Computed values

Calculations on an In atom (neighbours O at 2.05, 2.09, 2.12, 2.21, 2.40 and 2.42 Å; nearest metal Zn at 3.12 Å; 3.22 Å from the defect) at interstitial H (charge 0; as H on metal; nearest metals Zn at 1.8 Å, Ga at 2.2 Å, Zn at 2.4 Å, Zn at 2.6 Å and Ga at 2.7 Å) in non-crystalline InGaZnO4 formed by cooling at 3 kelvin per picosecond with r2SCAN meta-GGA (remark: a learned potential made the glass; this form is never the stable one in HSE06) yield a s-channel spin population in the atom's projector augmented-wave sphere of -0.001 electrons, an atomic p spin population (PAW sphere) of -0.001 electrons and a nd↑ − nd↓ in the atom's PAW sphere of 0.000 electrons.